DFT results

tetragonal Rh2Ca2SiGeN2 [P4mm, No. 99], SL with (m, n) = (1, 1) by r²SCAN => calculated VBM–CBM gap 0.00 eV
hexagonal In4NiCuAg2 [P-6m2, No. 187], SL with (m, n) = (2, 2) by HSE => calculated VBM–CBM gap 0.00 eV
orthorhombic Al2Cu2Co [Imm2, No. 44] by DFT-LDA => calculated VBM–CBM gap 0.00 eV
rhombohedral CsSbS2 [R3m, No. 160] by RS-DDH => calculated VBM–CBM gap 1.34 eV